Li6NI3 (space group I4/m) by derived from G₀W₀@HSE06 → widening of HSE06's gap by G0W0 0.94 eV
K3SeS2 (space group P-62m), start: HSE06 by derived from G₀W₀@HSE06 → widening of HSE06's gap by G0W0 1.64 eV
tetragonal BiOCl (space group P4/nmm) by derived from G₀W₀@HSE06 → widening of HSE06's gap by G0W0 0.71 eV
rock salt SrO, start: HSE06 by derived from G₀W₀@HSE06 → widening of HSE06's gap by G0W0 1.27 eV